DFT results

- gas-phase dissociative ionization e⁻ + BCl3(OMe2) → BCl3 + Me2O⁺ + 2 e⁻: CCSD(T)//ωB97X-D3(BJ) (remark: not checked against measurements) thermochemical threshold energy at 0 K 10.50 eV